Simulation summary

r2SCAN meta-GGA predicts that Y₃Mg₂Ca (110) (P4/mmm) (5.3 Å thick film) has a D(E) averaged from about 0.2 eV below to about 0.2 eV above EF of 1.137 states/eV per atom.
r2SCAN meta-GGA gives AlCu₂Mn Heusler alloy (110) (Fm-3m) (8.3 Å thick film) a D(E) averaged from about 0.2 eV below to about 0.2 eV above EF of 0.372 states/eV per atom and a maximum atom-resolved spin moment of 4.252 μ_B.
r2SCAN+SOC predicts that La₃Ba (110) (P4/mmm) (5.2 Å thick film) has a D(E) averaged from about 0.2 eV below to about 0.2 eV above EF of 1.671 states/eV per atom.
HSE06 hybrid DFT predicts that the (110) surface of Rh7In3 (C2/m) (7.7 Å film) has a D(E) averaged from about 0.2 eV below to about 0.2 eV above EF of 0.459 states/eV per atom.
GAM gives BiSn₂Ag (001) (Cmcm) (8.5 Å thick film) a D(E) averaged from about 0.2 eV below to about 0.2 eV above EF of 0.553 states/eV per atom.
r2SCAN+D3(BJ) predicts that the (10-10) surface of Y2PdAs2 (P63mc) (3.7 Å film) has a D(E) averaged from about 0.2 eV below to about 0.2 eV above EF of 0.252 states/eV per atom.
BEEF-vdW gives Y₃Mg₂ (P4/mmm) a D(E) averaged from about 0.2 eV below to about 0.2 eV above EF of 1.355 states/eV per atom.
DFT (PBEsol) predicts that ZnLaAsN (11-20) (P6₃mc) (8.0 Å thick film) has a D(E) averaged from about 0.2 eV below to about 0.2 eV above EF of 0.702 states/eV per atom.
DFT-LDA gives YLa₄Se₅ (110) (I4/mmm) (11.9 Å thick film) a D(E) averaged from about 0.2 eV below to about 0.2 eV above EF of 0.606 states/eV per atom.
r2SCAN meta-GGA gives Bi₂In₂Au₃ (110) (C2/m) (4.1 Å thick film) a D(E) averaged from about 0.2 eV below to about 0.2 eV above EF of 0.561 states/eV per atom.
DFT-LDA gives AgAuMn (I4mm) a D(E) averaged from about 0.2 eV below to about 0.2 eV above EF of 0.343 states/eV per atom, an average electron speed at the Fermi level of 7.296 10⁵ m/s, a spin polarisation of the electronic states near the Fermi level of -12.65 % and a maximum atom-resolved spin moment of 3.865 μ_B.
HSEsol gives Al₃V₂ (001) (P4₁32) (11.6 Å thick film) a D(E) averaged from about 0.2 eV below to about 0.2 eV above EF of 0.411 states/eV per atom.
HSEsol gives InTi (100) (Pmma) (9.7 Å thick film) a D(E) averaged from about 0.2 eV below to about 0.2 eV above EF of 0.732 states/eV per atom.
rev-vdW-DF2 gives ZnRhRuTi (P4mm) a D(E) averaged from about 0.2 eV below to about 0.2 eV above EF of 0.533 states/eV per atom and an average electron speed at the Fermi level of 3.941 10⁵ m/s.
WC predicts that ThCr2Si2-type Ru₂BaAs₂ (101) (I4/mmm) (11.8 Å thick film) has a D(E) averaged from about 0.2 eV below to about 0.2 eV above EF of 0.658 states/eV per atom.
HSE06 hybrid DFT gives Ru₃W (I4/mmm) a D(E) averaged from about 0.2 eV below to about 0.2 eV above EF of 0.640 states/eV per atom and an average electron speed at the Fermi level of 6.242 10⁵ m/s.